An O atom (in a molecule with no bond to the surface; bonded to H and C; accepting an H bond from O, donating an H bond to O) of intact adsorbed MeOH on Si(100)-(2×1), with one OH and one H on each dimer, and every OH on the same side of the row (coverage 0.85 per nm²) was studied in HSE06 ΔSCF on r²SCAN+rVV10 geometries, where its O 1s core-level binding energy (CLBE, from the surface's pre-adsorption vacuum level, aligned to one measured peak) equals 537.35 eV.
Within PBEsol ΔSCF on r²SCAN+rVV10 geometries, a surface O atom (bonded to H and Si, and to Sn of the adsorbate; donating an H bond to O; level with the adsorbate-free surface's top heavy atom) beside intact adsorbed SnCl4 on α-cristobalite SiO2(101) surface with 4.9 single silanol groups per nm² (adsorbed at an areal density of 0.61/nm²) (remark: its lab check passed, but had no case like this) is found to have an O 1s core-level binding energy (CLBE, from the surface's pre-adsorption vacuum level, aligned to one measured peak) of 538.88 eV and an O 1s binding energy shift relative to the substrate peak of 0.94 eV.
Within HSE06 ΔSCF on r²SCAN+rVV10 geometries, a surface O atom (bonded to H and Ti; accepting an H bond from O, donating an H bond to O; 0.1 Å below the surface's top heavy atom; O-Ti 1.77 Å; one of 3 alike) of hydroxylated anatase TiO2(001) slab with 4.7 terminally bound OH per nm² of surface (remark: the real surface's full reconstruction is left out) is found to have an O 1s XPS binding energy on the vacuum scale with single-line experimental calibration of 536.19 eV and an O 1s binding energy shift relative to the substrate peak of 0.44 eV.
An O atom (bonded to H and C) of intact adsorbed acetic acid on clean Co(0001) (adsorbed at an areal density of 1.19/nm²) was studied in r²SCAN ΔSCF on r²SCAN+rVV10 geometries, where its O 1s XPS peak position on a Fermi-referenced binding-energy scale calibrated with one measured line equals 533.68 eV.
An O atom (in AlClHO; bonded to H and Al, and to Zn of the surface) of the adsorbed product of the step O-AlMeCl* + H2O → O-AlCl(OH)* + CH4 (earlier: AlMe2Cl monomer binds at O-H and loses Me as CH4) on amorphous InGaZnO4 with 6.9 OH groups/nm² (adsorbed at an areal density of 0.86/nm²) was studied in HSE06 ΔSCF on r²SCAN+rVV10 geometries (remark: its lab check passed, but had no case like this; one small patch, and a learned potential made the glass; the surface is metastable, as it has a lower form; the product may have lower forms), where its O 1s core-level binding energy (CLBE, from the surface's pre-adsorption vacuum level, aligned to one measured peak) equals 537.20 eV and its O 1s binding energy shift relative to the substrate peak equals 2.66 eV.
A surface O atom (bonded to H and Hf; 0.5 Å above the adsorbate-free surface's top heavy atom) beside reacted EtOH (split into C2H5O (on Hf) and H (on O)) on bare m-HfO2(001) surface (adsorbed at an areal density of 0.95/nm²) was studied in r²SCAN ΔSCF on r²SCAN+rVV10 geometries (remark: its lab check passed, but had no case like this; the surface is metastable, as it has a lower form; other products may be lower), where its O 1s core-level binding energy (CLBE, from the surface's pre-adsorption vacuum level, aligned to one measured peak) equals 536.69 eV, its O 1s binding energy shift relative to the substrate peak equals 0.64 eV, its O 1s CLS in the initial-state approximation, relative to the substrate peak equals -0.33 eV and its relaxation contribution to the O 1s chemical shift with respect to the substrate peak equals 0.97 eV.
An O atom (bonded to C and Nb; one of 5 alike) of gaseous pentaethoxoniobium (Nb(OEt)5) (isolated molecule) was studied in r²SCAN ΔSCF on r²SCAN+rVV10 geometries (remark: its lab check passed, but lacked some of these elements), where its O 1s XPS binding energy on the vacuum scale with single-line experimental calibration equals 536.47 eV, its oxygen 1s core-electron binding energy shift (ΔCEBE) from O bonded to 2 H in gaseous H2O equals -3.43 eV, its O 1s initial-state shift vs. O bound to 2 H in H2O(g) equals -0.51 eV and its final-state contribution to the O 1s core-level shift relative to O bonded to 2 H in gas-phase H2O equals -2.92 eV.
An O atom (in C12H27HfO3; bonded to C and Hf; accepting an H bond from O; O-C 1.41 Å, O-Hf 2.01 Å) of the adsorbed product of the step O-H* + Hf(OtBu)4 → O-Hf(OtBu)3* + tBuOH on hydroxylated alpha-phase Al2O3 (0001) with 15.3 × 10¹⁴ bridging OH groups per cm² (adsorbed at an areal density of 0.73/nm²) was studied in r²SCAN ΔSCF on r²SCAN+rVV10 geometries (remark: its lab check passed, but had no case like this; the product may have lower forms), where its O 1s core-level binding energy (CLBE, from the surface's pre-adsorption vacuum level, aligned to one measured peak) equals 534.36 eV, its O 1s binding energy shift relative to the substrate peak equals 0.12 eV, its O 1s CLS in the initial-state approximation, relative to the substrate peak equals 0.24 eV and its relaxation contribution to the O 1s chemical shift with respect to the substrate peak equals -0.12 eV.